Q: What does r2SCAN give for an extra La atom in fluorosilicate glass (SiOF) with 7% F (charge +1, mean over cells' lowest sites) (remark: the glass is a bond-switching model)?
A: The q_Bader(La) is 2.25 e and the total magnetic moment is 0 μB.

Q: What does RPBE + defect scattering theory give for off-center H on Ta's site in Ta in Im-3m?
A: The dρ_0/dc (c → 0) is 5.81 μΩ cm per at.%.

Q: What does rev-vdW-DF2 give for one Ru atom on free-standing monolayer 1H-TaS2 with O in place of one S of the upper face (where it lands from above)?
A: The q_Bader(Ru) is 0.17 e, the Hirshfeld spin moment of Ru is 0.00 μB, the total magnetic moment is 0 μB, the minimum Ru–O separation is 1.99 Å, the minimum Ru–S separation is 2.25 Å and the minimum Ru–Ta separation is 2.57 Å.

Task: estimate the r2SCAN result for an O atom (bonded to 1 Hf at 2.03 Å and 3 Ti at 2.12 to 2.15 Å; 3.1 Å from the defect's centre; 1.2 Å outside the electrode's outer plane that the polarization points towards) at Al on Hf's site (3.1 Å into the orthorhombic Hf0.5Zr0.5O2 from the electrode's outer plane that the polarization points towards) in a stack of TiN(111)/Hf0.5Zr0.5O2 (orthorhombic)/TiN(111) + 5.6 O/nm² (remark: one small model of the interface; the oxide has a head-to-head domain wall).
Answer: ground-state Bader charge of O -1.39 e

Q: What does RPBE//r²SCAN+rVV10 give for the reaction Bi (adatom) + P (top layer) → Bi (top layer) + P (adatom) (an adatom's exchange into the top layer) on clean (110)-oriented GaP surface (1.25 nm² cell) (remark: not checked against measurements; a lower path may exist)?
A: The activation energy is 1.79 eV and the ΔE‡_rev is 0.70 eV.

Q: What does HSE06-D3(BJ)//r²SCAN+rVV10 give for the reaction GaBr3* → Ga vacancy + GaBr3(g) at a top Ga atom (originally bonded to 3 F and 2 O) on fluorinated β-Ga2O3(010), θ(F) = 11.6 nm⁻² (1.37 nm² cell) (remark: not checked against measurements; a state may be metastable; the surface is metastable, as it has a lower form)?
A: The desorption energy (E_des) of the etch product is 3.54 eV.

Task: estimate the r2SCAN result for an O dangling bond (backed by one Si) with added H near the interface of SiO2 on Si(001) (model 4) (7.4 Å into the amorphous SiO2 from interface 1) (remark: one site in one model; a lower structure may be missing; the same calculation in HSE06 missed its lab check).
Answer: binding energy (positive if bound) relative to interstitial H 4.5 Å into the amorphous SiO2 (Fermi level at the VBM of Si) 3.63 eV, binding energy (positive if bound) relative to interstitial H 4.5 Å into the amorphous SiO2 (Fermi level at mid-gap of Si) 3.63 eV and binding energy (positive if bound) relative to interstitial H 4.5 Å into the amorphous SiO2 (Fermi level at the CBM of Si) 3.63 eV

Q: What does LDA on r²SCAN+rVV10 geometries give for a free-standing (010) film of 6 cation layers cut from monoclinic (P21/c) ZrO2 (with 1 × (O replaced by 2 F) on each face per 27 Å² cell) (remark: not checked against measurements)?
A: The surface energy γ (mean of both faces, relative to the crystal and free HF and H2O at 0 K) is 0.26 J/m², the energy measured from bulk monoclinic (P21/c) and reservoirs of free HF and H2O at 0 K is 72.0 meV per cation, the E_sub per substitution of 2 F for one O on the pristine slab, using HF and producing H2O (negative when energetically favoured) is -2.211 eV and the absolute vacuum-level difference between the two surfaces is 0.00 eV.

Task: estimate the LAK on r²SCAN geometries result for an O atom (bonded to 1 In and 3 Zn at 1.94 to 2.13 Å) in amorphous oxide with a metal composition of In:Ga:Zn = 1:1:4 (defect-free, quenched sample 4) (remark: such values missed their lab check; a learned potential made the glass).
Answer: ¹⁷O C_Q -3.09 MHz

Task: estimate the DD-PBE0 on HSE06 geometries result for the point defect Ga_i in GaP (charge 0, spin 1/2, about Cs symmetry, nucleus: P with 4 Ga at 2.33 to 2.36 Å, 5.16 Å from the atom with the most spin) (remark: this charge is never the stable one; the state is in doubt; the isotropic part lacks core polarization).
Answer: ³¹P Fermi contact hyperfine constant 51.9 MHz and ³¹P anisotropic hyperfine coupling constant b (A∥ = a + 2b) 3.91 MHz

Q: What does PBEsol on HSE06 geometries give for the point defect Mn_Hf in monoclinic HfO2 in P21/c (charge +2, spin 5/2, about C1 symmetry, nucleus: Mn with 6 O at 1.83 to 2.05 Å, part of the defect and with the most spin)?
A: The ∫(ρ↑ − ρ↓) dV over the atom's Voronoi cell is 2.718 electrons.

Q: What does DD-RSH-CAM give for the point defect N_i in CuAu-ordered Ga0.5Al0.5As in P-4m2 (an ordered alloy) (remark: a lower state may be missing; this method missed its lab check on levels)?
A: The zero-phonon energy for hole capture at a centre of charge -1 is 1.03 eV, the Franck–Condon relaxation energy on hole trapping by the -1 charge state is 0.48 eV, the mean energy of the phonons coupled to hole capture by a centre of charge -1 is 36 meV, the lower-bound Huang-Rhys factor for capture of a hole by the defect with charge -1 is 13.3, the classical energy barrier for hole capture by multiphonon emission at charge -1 is 0.16 eV and the free-to-bound emission peak (radiative hole capture, initial q = -1) is 0.55 eV.

Q: What does HSE06 give for the Cu-for-In substitution with H introduced near the bixbyite In2O3(001)/amorphous Al2O3 heterointerface (3.7 Å into the bixbyite In2O3 from interface 1) (remark: one site in one model; not checked against measurements)?
A: The reaction energy of defect passivation against H2 molecules, with E_F half the band gap below the conduction band edge of bixbyite-structured In2O3 (negative for an exothermic reaction) is -2.38 eV.

Task: estimate the RPBE ΔSCF on r²SCAN+rVV10 geometries result for a surface Ru atom (bonded to 6 Al and 4 Ru, and to C and Si of the adsorbate; 0.2 Å above the adsorbate-free surface's top heavy atom) beside reacted SiHMe3 (split into C2H6Si (on Ru), H (on Ru) and CH3 (on Ru)) on clean RuAl(110) (coverage 1.00 per nm²) (remark: its lab check passed, but had no case like this; its calibration, in a metal, may not carry over; other products may be lower).
Answer: Ru 3d5/2 BE (vs. E_F, one-point calibration to experiment) 279.10 eV

Q: What does a mean-field microkinetic model on rev-vdW-DF2 (worse than guessing on published processes) give for thermal ALD of Ru on Ru(10-15) from Ru(acac)3, then O3, then H2 (doses: 10 Pa for 2 s then 100 Pa for 10 s then 100 Pa for 10 s, with 5 s purges, acac: acetylacetonate) (remark: this model missed its lab check; every site acts as a step edge in the model; the precursor already loosens a ligand as it lands; the model has no sink for the precursor's carbon, so any that stays limits growth; no sign that the precursor is stable; the precursor may go on decomposing, so the real window may end far lower; the film may be impure)?
A: The highest temperature of the ALD window, scanned from 50 to 400 °C is 400 °C.

Q: What does r²SCAN+rVV10 give for Sc-doped wurtzite GaN with Sc on 50% of cation sites ((0001) film at 0% biaxial strain, one quasi-random Ga24Sc24N48 cell, uniform polarization reversal through the layered hexagonal structure) (remark: not checked against measurements)?
A: The energy barrier for polarization reversal is 172.9 meV per formula unit and the energy offset of the reversed-polarization state from the starting state, without dopant migration is 1.8 meV per formula unit.